Computed values

- elementary step Mo(NH)Br* → Mo(NH)* + Br* on β-Mo₂N(001) (Mo/N termination): rev-vdW-DF2 (remark: the saddle has no imaginary mode on a rigid slab; the program warned about an electronic state) Mo-Br distance in the transition state (breaking bond) 3.71 Å, net Bader charge on the adsorbate in the transition state -0.83 e, zero-point correction to the forward barrier -0.03 eV
- elementary step MoBr₄* + Zn* ⟶ MoBr₃* + ZnBr* on Zn-precovered Mo(110) at 14.3 Zn per nm², 1.12 nm² cell: rev-vdW-DF2 (remark: the barrier may be too low, as DFT didn't follow the whole path; DFT didn't follow the whole path) Mo-Br distance in the transition state (breaking bond) 2.61 Å, Br-Zn distance in the transition state (forming bond) 2.93 Å, magnitude of the transition state's imaginary frequency (rigid slab) 17 cm-1, net Bader charge on the adsorbate in the transition state -1.02 e, zero-point correction to the forward barrier -0.01 eV
- *MoBr₄ + *SiI₃ → *MoBr₃ + *SiBrI₃ on Si-terminated Mo₃Si(110): rev-vdW-DF2 Mo-Br distance in the transition state (breaking bond) 3.14 Å, Br-Si distance in the transition state (forming bond) 4.13 Å, magnitude of the transition state's imaginary frequency (rigid slab) 35 cm-1, net Bader charge on the adsorbate in the transition state -1.26 e, zero-point correction to the forward barrier 0.00 eV